* clean TiN(100), full inhibitor layer of butanal (bound by butanal → C4H7O* + ½ H2), 1.78 nm² cell, 5.6 molecules per nm²: r2SCAN+rVV10 mean surface-adsorbate O-Ti bond length 1.87 Å, mean surface-adsorbate C-Ti bond length 2.59 Å, average Bader charge on each molecule's largest adsorbed fragment -0.57 e, μ_cell(inhibited) − μ_cell(uninhibited), positive for the positive end outward -0.85 e Å
* pristine C54-TiSi2(001), inhibitor layer of ethanol (bound by EtOH → C2H5O* + H*), 1.57 nm² cell, 0.6 molecules per nm²: r2SCAN+rVV10 (remark: the slab has a lower form) mean surface-adsorbate O-Ti bond length 1.79 Å, average Bader charge on each molecule's largest adsorbed fragment -0.55 e, μ_cell(inhibited) − μ_cell(uninhibited), positive for the positive end outward 0.12 e Å